Computed values

Crystal & Space group & System & Method & Remark & Result & measured \\
\hline
Cu$_{2}$In$_{2}$Sb & #12 & (010) slab, 11.5 Å slab & HSE06 & doubtful: it includes the strain energy of another functional's geometry & surface energy σ 0.63 J/m^2 & - \\
Hf$_{4}$ZrCo$_{5}$ & #123 & (110) slab, 8.8 Å slab & HSE06 & - & theoretical E$_{gap}$ 0.00 eV & - \\
Li3CuCl4 & R3m & O substituting for Cl (site 4 of 4), 1 in 16 & HSE06 & doubtful: it includes the strain energy of another functional's geometry & ΔE$_{sub}$ 1.55 eV & - \\
Ca$_{2}$Ru$_{3}$O$_{8}$ & #1 & $\mathrm{N_{O}}$ center (site 7 of 8), 1 out of 16 & PBEsol & doubtful: the moment doesn't fit the electron count, so bands are partly filled on this k-mesh & average DOS within approximately ±0.4 eV of the Fermi level 0.474 states/eV per atom; spin polarization near the Fermi level -7.73 %; net magnetic moment of the simulation cell (spin only) 2.65 Bohr magnetons; largest single-site spin moment (m$_{max}$) 0.792 Bohr magnetons & - \\
UCoSn & P-62m & - & PBEsol & - & unit-cell parameter a 6.929 Å; cell length c 3.995 Å; density 12.47 g/cm3; mean NN distance 2.723 Å; minimum interatomic distance 2.641 Å & a = 7.145, c = 4.001 Å (Fe2P type, X-ray diffraction) \\
RbLiSnF6 & P312 & (11-20) surface, 10.8 Å film & HSE12 & - & theoretical E$_{gap}$ 5.11 eV & - \\
double perovskite Ca$_{2}$AlNbO$_{6}$ & - & (010) slab, 5.4 Å slab & r2SCAN+D3(BJ) & - & surface energy σ 1.53 J/m^2 & - \\
GaAl$_{5}$Sb$_{6}$ & #25 & $\mathrm{Si_{Al}}$ center (site 2 of 3), 1 out of 10 & r²SCAN & - & unit-cell parameter a 4.389 Å; b lattice parameter 13.14 Å; cell length c 6.139 Å; average bond length at the dopant site (4 nearest neighbors) 2.669 Å; volume change per atom 0.191 % & - \\
Ca$_{2}$MgAg$_{3}$Al$_{4}$ & #115 & neutral $\mathrm{Al_{Ca}}$ center, cell size N$_{atoms}$ = 30 & r²SCAN & - & average DOS within approximately ±0.4 eV of the Fermi level 0.408 states/eV per atom & - \\
V5Mo2 & - & (100) film, about 9 Å thick ({332} on the underlying cubic axes), with Nb for the outermost V & PBEsol & - & E$_{vac}$ − E$_{F}$ 3.61 eV & - \\
glaserite-type K$_{3}$NaMo$_{2}$O$_{8}$ & #164 & - & LDA & - & theoretical largest energy gap near the Fermi level 4.639 eV; theoretical HOMO-LUMO gap 4.639 eV & - \\
Ta$_{2}$Ti$_{3}$WRu$_{6}$ & #71 & - & r2SCAN+rVV10+SOC & doubtful: it includes the strain energy of another functional's geometry & mixing enthalpy with respect to Immm Ta$_{5}$WRu$_{6}$ and Immm Ti$_{5}$WRu$_{6}$ 41.37 meV/atom & - \\
In5GaSb6 & C2 & (100) surface, 13.7 Å film & PBEsol & - & CBM depth below vacuum 4.07 eV & - \\
VMn$_{3}$Te$_{8}$ & - & sheet & HSE06 & - & E$_{vac}$ − E$_{F}$ 5.21 eV & - \\
Zr4NbC2N3 & R3m & - & PET-OMAD-S (machine-learned potential) & - & C44 174.8 GPa; Poisson's ratio (Voigt–Reuss–Hill average) 0.250 & - \\
Ti$_{2}$Ta$_{2}$Nb$_{2}$C$_{3}$ & #12 & - & PET-MAD-S 1.6 (machine-learned potential) & doubtful: it relaxed to a cell whose proportions differ from the given one's by over 8% & volume 13.7 Å^3/atom & - \\
Y$_{4}$CS$_{2}$ & #65 & - & r²SCAN & - & unit-cell parameter a 7.732 Å; b lattice parameter 10.85 Å; cell length c 3.785 Å; density 4.514 g/cm3; mean NN distance 2.569 Å; avg. distance from S to its 6 NNs 2.717 Å & - \\
FeCoMn4 & P21/m & - & PET-OMat-S (machine-learned potential) & - & formation energy from the elements 0.01 eV/atom & - \\
Zr2AgAl2 & P4/mbm & (100) surface, 16.6 Å film & r2SCAN+SOC & doubtful: it includes the strain energy of another functional's geometry & surface energy σ 1.88 J/m^2 & - \\
Hf$_{3}$TiIn & #63 & (001) slab, 4.4 Å slab & HISS & doubtful: it includes the strain energy of another functional's geometry & surface energy σ 1.67 J/m^2 & - \\
Ga$_{2}$Al$_{2}$PSb$_{2}$As & #25 & - & r²SCAN & - & longitudinal sound speed in the polycrystalline material 5.165 km/s; polycrystalline transverse sound velocity 2.997 km/s; Debye temperature from elastic constants 337.7 K & - \\
NiAl$_{12}$ & #204 & neutral $\mathrm{V_{Ni}}$ center, 52-site supercell, μ_Ni at the Ni-rich limit & SevenNet-l3i5 (machine-learned potential) & - & formation enthalpy 2.10 eV & - \\
NaBaGaF$_{6}$ & #149 & $\mathrm{Pb_{Na}}$ center, 1 out of 6 & r²SCAN & - & net magnetic moment of the simulation cell (spin only) 1 Bohr magnetons; largest single-site spin moment (m$_{max}$) 0.194 Bohr magnetons & - \\
RhSb & Pnma & - & PBEsol & - & formation energy from the elements -0.50 eV/atom & - \\